SiHF2* → SiF2* + H* on Rh(100) by harmonic transition-state theory on optB88-vdW//rev-vdW-DF2 (remark: the same calculation in rev-vdW-DF2 missed its lab check on barriers; no saddle was found on the path) => 200 °C forward rate constant, log10(k/s⁻¹) 13.0, 300 °C forward rate constant, log10(k/s⁻¹) 13.1, 400 °C forward rate constant, log10(k/s⁻¹) 13.1, log10 of the reverse rate constant in s⁻¹ at 300 °C, per site at unit coverages 4.4
the reaction C2H5* → C2H4* + H* on Al/Ru-terminated RuAl(110) by harmonic transition-state theory on RPBE//rev-vdW-DF2 => 200 °C forward rate constant, log10(k/s⁻¹) 12.6, 300 °C forward rate constant, log10(k/s⁻¹) 12.7, 400 °C forward rate constant, log10(k/s⁻¹) 12.8, log10 of the reverse rate constant in s⁻¹ at 300 °C, per site at unit coverages 8.1